First-principles data

| Formula | Case | Method | Remark | Result |
|---|---|---|---|---|
| amorphous SiO2 with 4.1 F per nm² | etch step (*O)SiF3 + HF(g) → *OH + SiF4(g) (HF breaking the last Si-O back bond; once the site has reacted with 2 HF), at the Si that starts bonded to F at 1.56, F at 1.57, F at 1.57 and O at 1.60 Å, whose 1.60 Å bond breaks, 1.45 nm² cell | r2SCAN+rVV10 | one edge is a state of the slab's back; one patch of a glass that a learned potential made; one site of one small amorphous model; the surface is metastable, as it has a lower form | slab HOMO energy vs. vacuum before the reaction step -8.70 eV; lowest unoccupied level of the slab relative to the vacuum level before reaction -2.14 eV; position of the slab's highest occupied electronic level after the step and loss of any gaseous product (vacuum level set to zero) -8.48 eV |
| H-terminated Si(100)-(2×1) (one H per dimer atom) | etch step (*Si)2(*SiH)CH + H2O2(g) → (*Si)(*SiH)CH(OH) + *Si(OH) (H2O2 breaking the C-Si back bond; C in place of the reacting Si atom), 1.18 nm² cell | r2SCAN+rVV10 | its k-points omit Γ, so the gap may be too wide | slab HOMO energy vs. vacuum before the reaction step -5.20 eV; lowest unoccupied level of the slab relative to the vacuum level before reaction -3.55 eV; position of the slab's highest occupied electronic level after the step and loss of any gaseous product (vacuum level set to zero) -5.00 eV; E_LUMO − E_vac of the slab (after the step, any gaseous product desorbed) -3.16 eV |